Simulation summary

compound & system & method & remark & ΔE$_r$ (each adsorbed species calculated separately) [eV] \\
\hline
the reaction O3* → O2* + O* on Rh(211) precovered with 2.8 CH2CHCH2 per nm² & 1.07 nm² cell & r²SCAN+rVV10//rev-vdW-DF2 & not checked against measurements; an adsorbed state may be short-lived; it may split as it lands; the layer rearranges into a higher form than its reference, and a lower one may exist; the slab's lower magnetic state isn't used & -2.59 \\